DFT results

Sc2Te3 (scandium sesquitelluride) (Fddd); HSEsol; theoretical band gap: 0.61 eV
InS2 (C2/m); LDA; theoretical band gap: 0.31 eV
NbW4Mo5 (P4/mmm); HSE06; theoretical band gap: 0.00 eV
Ba4SbBr5 (C2/m); r²SCAN+D3(BJ); theoretical band gap: 1.97 eV
PtSSe (C2/m), nanosheet, 2 ML; HSE12; theoretical band gap: 1.65 eV
CaH4O2Cl2 (C2/m); r²SCAN0; theoretical band gap: 8.09 eV
Hf3RuPd2 (P4/mmm); HISS; theoretical band gap: 0.00 eV
ScNiGa2 (001) (Cmcm), slab thickness = 9.6 Å; PBEsol+DMFT; theoretical band gap: 0.00 eV
Mg2La8Ag4ZnCu (P2/m); optB88-vdW; theoretical band gap: 0.00 eV
W4Rh5Zn (110) (P4/mmm), slab thickness = 3.9 Å; HISS; theoretical band gap: 0.00 eV
Sc2Ir6B (111) (Fm-3m), slab thickness = 13.8 Å; HSE06; theoretical band gap: 0.00 eV
Mg3Y3Pd2Au, film with its surfaces parallel to the (10-10) planes, thickness t ≈ 13 Å (ordered-cell indices); HSE06; theoretical band gap: 0.00 eV
ordered Hf2.5Ti0.5Si2 (P4/m); MS2; theoretical band gap: 0.00 eV
ZrSn2Se6 (R-3), nanosheet, 3 ML; BEEF-vdW; theoretical band gap: 0.38 eV
CoNi2Al4 (100) (C2/m), slab thickness = 8.8 Å; WC; theoretical band gap: 0.00 eV
Pt5In, film with its surfaces parallel to the (010) planes, ~8 Å slab cut parallel to {110} of the cubic parent structure, with Au occupying the outermost Pt sites; WC; theoretical band gap: 0.00 eV
Au4InSn2 (Pbam); HSE03; theoretical band gap: 0.00 eV
orthorhombic germanium(II) sulfide; PBE0@PBE (remark: doubtful: the k-mesh, or the interpolation on it, may be too coarse); theoretical band gap: 2.40 eV [lab value: band gap 1.77 eV (298 K)]
Ca8PN4 (001) (F-43m), slab thickness = 10.5 Å; optPBE-vdW; theoretical band gap: 0.00 eV
ordered Mg0.4Zn0.4Cd0.2O (Imm2); r²SCAN+D4; theoretical band gap: 1.65 eV
VWPd4 (110) (P4/mmm), slab thickness = 5.8 Å; HSE06; theoretical band gap: 0.00 eV
Ag3Al7 (C2/m); r²SCAN-L; theoretical band gap: 0.00 eV
V3PO7 (R3m); HISS; theoretical band gap: 4.15 eV
GdPdTl (10-10) (P-62m), slab thickness = 13.3 Å; HISS; theoretical band gap: 0.00 eV